r2SCAN run on Ta₂Nb₄VN₇ (P6̄m2) finished: heat of formation = -1.31 eV/atom
LDA run on Ti₂In₂N (R3̄m) (remark: doubtful: it includes the strain energy of another functional's geometry) finished: heat of formation = -1.14 eV/atom